In5GaSe6 (Cm); PBE+D3(BJ); enthalpy of formation -0.48 eV atom⁻¹
trigonal NiCuS₂ (P3m1), Mn dopant on a Ni site (MnNi) (site 3 of 3), sublattice concentration 1/9; PBE (remark: doubtful: it includes the strain energy of another functional's geometry); substitution energy E_sub -0.60 eV